1. SnPSe3 (P21/c, no. 14), Ga substitutional on Sn, 1 in 8: optB86b-vdW (remark: doubtful: it includes the strain energy of another functional's geometry) substitution energy 0.9 eV
2. SrRhAuGa2 (Cmme, no. 67), Pd substitutional on Rh, 1 in 6: N12 (remark: doubtful: it includes the strain energy of another functional's geometry) substitution energy 0.0 eV
3. TaSi3C4 (P3m1, no. 156), B substitutional on C (site 3 of 4), 1 in 16: PET-OMAD-S (machine-learned potential) substitution energy 1.0 eV
4. YZnSn (P63/mmc, no. 194), As substitutional on Sn, 1 in 12: DFT-HSE06 substitution energy -0.3 eV
5. HfSn3O8 (Cm), Sb substituting for Sn (site 1 of 3), 1 in 9: DFT-PBEsol substitution energy 1.6 eV
6. A15 Ti3Ir (Pm-3n, no. 223), Mo substitutional on Ir, 1 in 8: PET-OMat-S (machine-learned potential) substitution energy 2.7 eV
7. Mg2In9Ga (P4/mmm), Sn substituting for Mg, 1 in 4: DFT-PBEsol substitution energy 0.3 eV
8. D019 Fe3Ga (P63/mmc), Cu substituting for Fe, 1 in 18: DFT-r2SCAN substitution energy 0.2 eV